First-principles data

DD-PBE0 run on O-vacancy defect in an a-In-Ga-O film composition of In:Ga = 2:1 (atomic), S2 (180-atom structural model) (remark: a learned potential made the glass; not checked against measurements) finished: energy of the conduction band minimum relative to the (+2/0) transition level, between each charge state's most favourable site = -0.11 eV
ωB97M-V//ωB97X-D3(BJ) run on Ge(O)H2⁻(g) → Ge(O)H(g) + H⁻(g) (remark: not checked against measurements) finished: 0 K dissociation energy = 3.19 eV
HISS + transition-state theory with r²SCAN prefactors run on an O vacancy in amorphous Ga-Zn oxide (Ga:Zn = 5:1) (remark: a learned potential made the glass; not checked against measurements) finished: standard deviation over samples of Ea for defect diffusion, charge state +2, T from 100 to 400 °C = 0.33 eV
DFT (r2SCAN) run on substitutional La on the Hf site in the W(110)/m-HfO2(010)/W(110) metal–insulator–metal stack, in m-HfO2, 10.5 Å from the outermost atomic plane of the electrode at interface 1, coordinated by 7 O, 9.4×10¹³ cm⁻² (remark: one site in one model; not checked against measurements) finished: ΔEf at the electrode Fermi energy (reference states: dhcp-La, hcp-Hf) = 1.18 eV
scalar-relativistic CCSD(T) run on isolated neutral Be–S atom pair, energies in the center-of-mass system, classical scattering by the repulsive branch of the lowest state identified (remark: not checked against measurements) finished: diffusion cross-section Q⁽¹⁾ at E = 100 eV = 1.68 Å², diffusion cross-section Q⁽¹⁾ at E = 300 eV = 0.792 Å², diffusion cross-section Q⁽¹⁾ at E = 1000 eV = 0.312 Å², diffusion cross-section Q⁽¹⁾ at E = 3000 eV = 0.104 Å²
DFT (PBEsol) run on Al2Ca (Fd-3m), interstitial Ca (remark: not checked against measurements; its lowest form is Ca on Al's site plus Al interstitial) finished: effective defect formation energy in the stoichiometric compound at 300 °C = 3.94 eV, complex binding energy (Ca on Al's site and Al interstitial, energy cost of separating the pair) = 0.68 eV
HISS run on hydrogen interstitial in melt-quenched amorphous InGaZnO4 (270 K/ps) (remark: a learned potential made the glass; not checked against measurements; some of its traps are shallow in r2SCAN, and may ionise in a larger cell) finished: inter-site SD of the energy change on going from the hydride to a hydroxyl beside two trapped electrons at net charge -1 = 0.49 eV
HSE06 + Boltzmann transport with a constant relaxation time run on LaNi2AsN (Cmcm), r²SCAN geometry, a < c < b setting (remark: the same calculation in r2SCAN missed its lab check on Hall coefficients for a constant mean free path; a component's sign depends on the scattering that is assumed) finished: ordinary RH (B ∥ a, B → 0, 295 K) = 1.50 ×10⁻¹⁰ m³/C, ordinary RH (B ∥ b, B → 0, 295 K) = 1.95 ×10⁻¹⁰ m³/C, weak-field ordinary Hall constant at 295 K for a c-axis field (positive if hole-like) = 0.310 ×10⁻¹⁰ m³/C, directionally averaged low-field Hall coefficient R0 at T = 295 K = 1.25 ×10⁻¹⁰ m³/C
rev-vdW-DF2 run on the reaction CH2CCCHCHCHCO* → CH2CCCHCHCH* + CO* on Rh(211) finished: breaking C–C bond length in the transition state = 1.72 Å, abs(ν_imag) at the TS, rigid slab = 286 cm-1, net atomic Bader charges summed over the adsorbate in the transition state = -0.76 e, change in forward activation energy on including zero-point energy = -0.06 eV
r²SCAN + T-matrix and Boltzmann transport run on zinc-blende carborundum, H in an interstitial position (H_i), charge +1, defect conc. 1E20 cm-3, w/o free-carrier scattering (remark: this method missed its lab check on dopants that give free carriers; the defect's scattering is probably a little low; rough, as an atom is too loosely held to be harmonic; its structure depends on the supercell's size) finished: loss of lattice thermal conductivity (LTC) at 300 K = 58 %, Δ(1/κ) at 300 K = 2.7 m K/kW
ωB97M-V//ωB97X-D3(BJ) run on gaseous acnac⁺, rearranged, cation of: the neutral radical of the 4-methylamino-3-penten-2-onato ligand finished: spin multiplicity of the lowest electronic state = 1
HSE06 on r²SCAN geometries run on amorphous In-Ga-Zn oxide (In:Ga:Zn = 5:1:3), O atom (bonded to 2 In and 2 Zn; 3.59 Å from the defect) (the lower in coupling of 2 such) at interstitial H (charge +1; as a hydroxyl; nearest metals Zn at 2.6 Å, In at 2.8 Å, Zn at 2.8 Å, In at 2.9 Å and Ga at 3.0 Å) (remark: such values missed their lab check; a learned potential made the glass; includes a lasting rearrangement of the glass; the sign means little, as η is near 1) finished: ¹⁷O quadrupole coupling constant (C_Q) = -1.73 MHz
r²SCAN+rVV10 run on SiH2(NHtBu)2 adsorbed on α-cristobalite SiO2(101) with 4.9 single silanols per nm², adsorbed as the whole molecule, 0.61 per square nanometre finished: total Bader charge summed over the adsorbate atoms, net of nuclear charge = 0.14 e, adsorbate-induced shift of the vacuum level = -0.73 eV
B2GP-PLYP-D3(BJ)//ωB97X-D3(BJ) run on gas-phase ion-pair formation e⁻ + HfCpCl2 → HfCpCl⁺ + Cl⁻ + e⁻ (remark: not checked against measurements) finished: thermodynamic energy threshold E_thr at 0 K = 8.24 eV
HSE06 on r²SCAN geometries run on amorphous ternary oxide containing indium and gallium in a mole ratio of 1 to 5, Ga atom (bonded to 6 O; 3.44 Å from the defect) at an O vacancy holding two H (charge 0; as two H on metals; the missing O was bonded to 1 In and 3 Ga; nearest metals Ga at 2.1 Å, Ga at 2.1 Å, In at 2.3 Å, Ga at 2.8 Å and In at 3.5 Å) (remark: such values missed their lab check; a learned potential made the glass) finished: ⁷¹Ga quadrupole coupling constant (C_Q) = 12.7 MHz
r²SCAN+rVV10 run on clean (111) surface of copper, etch step NF3(g) → F (on 3 Cu) + NF2 (on 1 Cu) (NF3 breaking its N-F bond), cell area 0.88 nm² (remark: not checked against measurements; a structure isn't fully relaxed) finished: E(TS) − E(adsorbed state) = 0.29 eV, apparent activation barrier relative to the separated reactants = 0.06 eV, reverse activation energy = 2.22 eV, overall barrier (largest rise from any state to a later one) = 0.29 eV
scalar-relativistic r²SCAN run on free platinum atom, spin-polarized, lowest-energy state found finished: highest occupied orbital energy = -5.54 eV
r²SCAN + defect scattering theory run on tantalum trialuminide (I4/mmm), off-center C on the Ta site, TiAl3 prototype, Pearson symbol tI8 (remark: not checked against measurements; only the initial slope, as a whole at.% may add far less; a host atom left its site as it relaxed; spin-orbit coupling would change it; another form has nearly the same energy) finished: direction-averaged residual resistivity per atomic percent in the dilute limit = 173 μΩ cm per at.%, dρ_0,a/dc (c → 0) = 185 μΩ cm per at.%, c-axis residual resistivity per atomic percent in the dilute limit = 149 μΩ cm per at.%
rev-vdW-DF2 run on PF3 on P-precovered Ru(0001) (5.9 P/nm²), A = 1.02 nm² (remark: the surface itself rearranges; an adsorbed state may be short-lived) finished: minimum adsorbate–surface P–Ru distance = 2.26 Å, r(F–P) within the adsorbate = 1.58 Å
LDA on r²SCAN+rVV10 geometries run on free-standing HfO2 slab (parent phase: monoclinic P21/c, orientation: (001), cation layers: 6), NH substituted for O on both faces, 2 per face per 26 Å² cell (remark: not checked against measurements) finished: E_surf (mean of both faces, relative to the crystal and free NH3 and H2O at 0 K) = 3.06 J/m^2, ΔE vs. bulk m-phase (P21/c) and free NH3 and H2O at 0 K = 838.8 meV per cation, reaction energy ΔE per replacement of O with NH on the pristine film, consuming NH3 and releasing H2O (negative if favourable) = 0.881 eV
binary-encounter-Bethe (BEB) theory on Hartree-Fock orbitals with an ωB97M-V threshold run on gaseous CHF2, name: difluoromethyl radical (remark: not checked against measurements) finished: 70 eV total electron ionisation (EI) cross-section = 3.63 Å², 100 eV total electron ionisation (EI) cross-section = 3.91 Å², 200 eV total electron ionisation (EI) cross-section = 3.60 Å², 500 eV total electron ionisation (EI) cross-section = 2.38 Å², 1000 eV total electron ionisation (EI) cross-section = 1.51 Å²
a mean-field microkinetic model on optB88-vdW//rev-vdW-DF2 (worse than guessing on published processes) run on thermal ALD of RuAl on Al-terminated RuAl(100) from Ru(acac)2(CO)2, then Al(C2H5)3, doses: 10 Pa for 2 s then 100 Pa for 10 s, with 5 s purges, acac: acetylacetonate (remark: this model missed its lab check; the model has no sink for the precursor's carbon, so any that stays limits growth; no growth of RuAl, with solid Al2O3 favoured; that may be false, as this functional puts deposition too far uphill; the co-reactant alone keeps depositing its own metal) finished: net number of Al atoms deposited per unit area per cycle at 200 °C = 0.00 atoms/nm², net number of Ru atoms deposited per unit area per cycle at 200 °C = 0.00 atoms/nm², net number of Al atoms deposited per unit area per cycle at 300 °C = 0.00 atoms/nm², net number of Ru atoms deposited per unit area per cycle at 300 °C = 0.00 atoms/nm²
PBE0-D3(BJ)//ωB97X-D3(BJ) run on neutral loss of CO on electron ionization of gaseous Pd(CO)4 (products: Pd(CO)3⁺ + CO + 2 e⁻) (remark: not checked against measurements) finished: thermodynamic energy threshold E_thr at 0 K = 8.80 eV
r²SCAN+rVV10 run on ZrO2:Sn (Pca2₁, Sn on 3.12% of cation sites), cell and ions relaxed to zero stress, single Zr31SnO64 SQS cell finished: mean Born charge of tin = 4.62 e, mean Born charge of zirconium = 5.37 e, mean Born charge of oxygen = -2.67 e
rev-vdW-DF2//r²SCAN+rVV10 run on clean cobalt (0001) surface, tricarbonyl(trimethylenemethane)ruthenium adsorbed on a full inhibitor layer of butanethiol (bound by BuSH → C4H9S* + ½ H2; 6.1 per nm²), less one molecule per cell,, supercell area of 1.47 nm² (remark: not checked against measurements) finished: adsorption energy for molecular (undissociated) adsorption, negative if favorable = -0.26 eV
r²SCAN+rVV10 run on amorphous Al2O3 with 2.7 HF nm⁻² adsorbed on the clean surface, cell area 1.11 nm² (remark: a rebuilt layer, which a real surface needn't reach; one patch of a glass that a learned potential made) finished: shift of the vacuum level from the unmodified surface, relative to the potential deep in the slab = 0.63 eV
RPBE//rev-vdW-DF2 run on reaction Mo(CO)6(g) + 4 SiH3Cl(g) → MoSi2(s) + 2 SiCl2(g) + 6 CO(g) + 6 H2(g) (remark: this method missed its lab check, putting depositions too far uphill) finished: reaction energy (electronic) = 5.71 eV, Gibbs free energy of reaction at 200 °C and 1 bar partial pressure of each gas = -0.44 eV, Gibbs free energy of reaction at 300 °C and 1 bar partial pressure of each gas = -1.59 eV, Gibbs free energy of reaction at 400 °C and 1 bar partial pressure of each gas = -2.74 eV
DFT (r2SCAN) run on aluminium (Fm-3m), stretched equally in all directions within (110), thickness unconstrained (remark: past the first instability in r2SCAN) finished: volumetric strain under a biaxial strain of 14% = 21.5 %, volumetric strain under a biaxial strain of 16% = 25.0 %, volumetric strain under a biaxial strain of 18% = 28.7 %, volumetric strain under a biaxial strain of 20% = 32.4 %, volumetric strain under a biaxial strain of 22% = 36.0 %
a collision-limit estimate on CCSD(T)//PBE0-D3(BJ) with Lindemann falloff run on gas-phase reaction Ru(chd)(CO)3 → Ru(CO)3 + chd, chd: 1,3-cyclohexadiene (remark: not checked against measurements) finished: log k upper limit (base 10, k in s⁻¹) at 300 °C and 100 Pa N2 = -5.1
r²SCAN+rVV10 run on rock salt AlN with Ga on 8.33% of the cation sites, stress-free, one quasi-random Al44Ga4N48 cell finished: average Bader charge per Al atom = 2.54 e, average Bader charge per Ga atom = 1.80 e, average Bader charge per N atom = -2.48 e
DFT (r2SCAN) run on AlN (P63mc), wurtzite structure, in biaxial tension in (11-20), equal strains in the plane, free along its normal finished: frequency of the softest non-translational phonon mode in a small supercell under 14% biaxial strain (negative values denote imaginary modes) = 4.62 THz
DFT (r2SCAN) run on amorphous indium gallium zinc oxide with an atomic ratio of In:Ga:Zn = 4:2:3, O atom (neighbours Ga at 1.80 Å (which has 4 O), In at 2.04 Å (5 O), In at 2.29 Å (6 O); 2.56 Å from the defect) at an O vacancy holding one H (charge -1; as H on metal; the missing O was bonded to 3 In; nearest metals In at 1.7 Å, In at 2.1 Å, In at 2.3 Å, Ga at 3.0 Å and Zn at 3.1 Å) (remark: such values missed their lab check; a learned potential made the glass; it may ionize in a larger cell; metals trap two of the electrons, and in HSE06 such forms are almost never as stable as charge +1) finished: ¹⁷O quadrupole coupling constant (C_Q) = 5.60 MHz, EFG tensor asymmetry = 0.33